First-principles data

compound, space group, case, functional, remark, result
NbW₂Mo₄ intermetallic, "I4mm, #107", -, r2SCAN+rVV10, -, density of states within about 0.2 eV of the Fermi level 0.416 states/eV per atom
Fe2PtAgNi4, P4/mmm, -, PBEsol, -, density of states within about 0.2 eV of the Fermi level 0.957 states/eV per atom; spin polarisation near the Fermi level -67.30 %; largest spin moment on one atom 2.963 μB; magnetocrystalline anisotropy (positive for an easy axis) -0.044 meV/atom; magnetocrystalline anisotropy per volume (positive for an easy axis) -0.584 MJ/m³; orbital moment of the most magnetic element 0.073 μB
GeSe (germanium selenide), "Pmma, #51", -, rev-vdW-DF2, -, density of states within about 0.2 eV of the Fermi level 0.150 states/eV per atom; mean Fermi velocity 4.983 10⁵ m/s
MgPt₂ intermetallic, "Fd3̄m, #227", -, PBEsol, -, density of states within about 0.2 eV of the Fermi level 0.706 states/eV per atom
CaPdCuGa₂ intermetallic, "I4̄m2, #119", at 10 GPa, HSE06, -, density of states within about 0.2 eV of the Fermi level 0.387 states/eV per atom
Ti₃S₄Te₂, "C2/m, #12", on the lattice of Hf3S4Te2, optB86b-vdW, "doubtful: the average over energy may be far from the value at the Fermi level itself, and can even change the other way", density of states within about 0.2 eV of the Fermi level 0.443 states/eV per atom
rhodium cobalt arsenide (Rh₂CoAs), "I4/mmm, #139", -, WC, -, density of states within about 0.2 eV of the Fermi level 0.587 states/eV per atom; mean Fermi velocity 3.689 10⁵ m/s; spin polarisation near the Fermi level -6.57 %; largest spin moment on one atom 1.583 μB
GdNi4Ga2Al, R-3m, -, HSE06, -, density of states within about 0.2 eV of the Fermi level 0.340 states/eV per atom; spin polarisation near the Fermi level -23.52 %; largest spin moment on one atom 7.228 μB